With ωB97X-D3(BJ), we obtain for the gas-phase ligand exchange Ta(N(CH₃)₂)5 + Si₂H₆ → TaH(N(CH₃)₂)4 + CH₃N(CH₃)SiH₂SiH₃ a Ta-N distance (reacting bond in the first reactant) of 2.02 Å, a Ta-N Mayer bond order (reacting bond in the first reactant) of 1.10, a Hirshfeld charge on the Ta in the first reactant of 0.73 e, a Si-H distance (reacting bond in the second reactant) of 1.49 Å, a Si-H Mayer bond order (reacting bond in the second reactant) of 0.95 and a Hirshfeld charge on the Si at the reaction site in the second reactant of 0.2 e.
Calculations on a rhodium atom occupying an indium lattice site in c-indium oxide (charge +1, spin 1/2, on the In site with 6 O at a mean 2.18 Å, about Ci symmetry, nucleus: O with 1 Rh at 1.99 Å and 3 In at 2.22 to 2.29 Å, 1.99 Å from the atom with the most spin, mean of 2 alike) with HSE06 yield a principal ¹⁷O hyperfine value (smallest in size) of 4.98 MHz, a principal ¹⁷O hyperfine value (middle in size) of 7.42 MHz, a principal ¹⁷O hyperfine value (largest in size) of -27.9 MHz and a core-polarization part of the isotropic ¹⁷O hyperfine coupling of 7.91 MHz.
Calculations on Cl transfer to the surface (SiH₃Cl* → SiH₃* + Cl*) on the Si-terminated (112) slab of tetragonal MoSi₂ with a preadsorbed I layer of 5.6 atoms nm⁻² (lateral cell area: 1.24 nm²) with optB88-vdW//rev-vdW-DF2 (remark: the same calculation in rev-vdW-DF2 missed its lab check on clean surfaces' barriers; the surface itself rearranges; the barrier may be too high, as the path starts above the reactants' lowest state; the layer rearranges into a higher form than its reference, and a lower one may exist; the search may have missed a lower arrangement of the layer) yield an activation barrier from the adsorbed reactant of 1.54 eV and a reverse activation barrier from the separately adsorbed products of 1.26 eV.
With G0W0@ωB97X-D3(BJ)//ωB97X-D3(BJ), we obtain for gaseous SiMe(NMe2)3 (name: tris(dimethylamino)(methyl)silane) a binding energy of occupied level 1 (counted from the highest, with levels of like energy grouped) of 8.2 eV, a binding energy of occupied level 2 (counted from the highest, with levels of like energy grouped) of 8.5 eV, a binding energy of occupied level 3 (counted from the highest, with levels of like energy grouped) of 11.3 eV, a binding energy of occupied level 4 (counted from the highest, with levels of like energy grouped) of 12.1 eV, a binding energy of occupied level 5 (counted from the highest, with levels of like energy grouped) of 12.9 eV and a binding energy of occupied level 6 (counted from the highest, with levels of like energy grouped) of 13.7 eV.
With r2SCAN+rVV10, we obtain for a rearranged form of α-cristobalite SiO2(101) with NH2, after adsorbing 2.5 HCl per nm² (1.63 nm² cell) (remark: the surface is metastable, as it has a lower form) a mean Bader charge (added H bonded to 1 N) of 0.47 e and a mean H-N bond length (added H bonded to 1 N) of 1.037 Å.
With HISS, we obtain for an N vacancy with added O near the interface of SiO2 on Si3N4 (1.8 Å into the amorphous Si3N4 from interface 1) (remark: one site in one model; the same calculation in HSE06 missed its lab check) a transition level above valence band of amorphous Si3N4 (+1/-1) of 3.08 eV.
Calculations on a Zn atom (neighbours O at 1.87, 1.94 and 1.96 Å; nearest metal Zn at 2.85 Å; 2.32 Å from the defect) at interstitial H (charge +1; as a hydroxyl; nearest metals Zn at 2.3 Å, Zn at 2.3 Å, Ga at 2.4 Å, Zn at 2.5 Å and Ga at 3.0 Å) in amorphous Ga-Zn oxide (Ga:Zn = 1:1) with LAK on r2SCAN geometries (remark: such values missed their lab check; a learned potential made the glass) yield a quadrupole coupling C_Q of ⁶⁷Zn of 50.7 MHz and a field-gradient asymmetry η of 0.55.
Calculations on the band of the antisymmetric Mo-O stretch of O bonded to two Al and Mo (mixed with the skeletal bend at Al bonded to six O; one mode per cell) at the reacting site before the step O-H* + (O)2MoF4* → (O)3MoF3* + HF (earlier: MoF6 binds at O-H and loses F as HF, then the grafted group loses F as HF to another O-H) on hydroxylated α-Al2O3(0001), with 15.3 bridging OH per nm² (1.4 nm² cell) with PBEsol (remark: such values missed their lab check in r2SCAN+rVV10; less sure, as it couples to atoms that were held) yield a harmonic wavenumber of 726 cm-1.